{"compound": "CdZnSSe", "space_group": "P6₃mc", "system": "+2% isotropic strain within the (10-10) plane", "method": "PET-OMAD-S+D3(BJ) (machine-learned potential)", "E_strain [meV per atom]": 5.308, "mean in-plane stress (negative in compression) [GPa]": 1.889}